{"formula": "Ge2Pt3SiTi3", "sg": "Imm2", "xc": "WC", "remark": "doubtful: it includes the strain energy of another functional's geometry", "E_f [eV atom⁻¹]": -0.90}
{"formula": "ordered Sc0.5Al0.5N", "sg": "P2/m", "case": "neutral vacant Sc site (VSc) (site 1 of 2), 24-atom cell, from the pure elements", "xc": "PBEsol", "ΔE_f [eV]": 8.99}
{"formula": "MgNiO4Pd", "sg": "Imma", "case": "substitutional Pt impurity at the Pd site (PtPd), 1 in 4", "xc": "r²SCAN+rVV10", "ΔE_sub [eV]": -0.33}
{"formula": "ZrS", "sg": "P4/nmm", "case": "Bi substituting for Zr, 1 in 16", "xc": "optB86b-vdW", "DOS near E_F (about ±0.4 eV) [states/eV per atom]": 0.590}